Computed values

At the PBEsol on HSE06 geometries level, W on Ga's site in wurtzite GaN [P63mc] (charge +2, spin 1/2, about Cs symmetry, nucleus: Ga with 4 N at 1.92 to 2.03 Å, 3.27 Å from the atom with the most spin, mean of 2 alike) shows an e²qQ/h for ⁶⁹Ga of 28.1 MHz and a net unpaired spin inside the atomic Voronoi polyhedron of 0.008 electrons.